Simulation summary

## tetragonal Zn3PtTb4 in P4/mmm, No. 123
r²SCAN results
formation energy: -0.6 eV/atom

## BiPd2Te3 in P-3m1
r2SCAN+rVV10 results
formation energy: -0.3 eV/atom